DFT results

With HSE06 hybrid DFT, we obtain for the (100) surface of Sc5Sb4S in I4/mmm (8.1 Å film) a computed energy band gap of 0.0 eV. With r2SCAN meta-GGA, we obtain for Sc2V2O7 in C2/m, No. 12 a magnetic moment per atom of 0.2 μ_B/atom.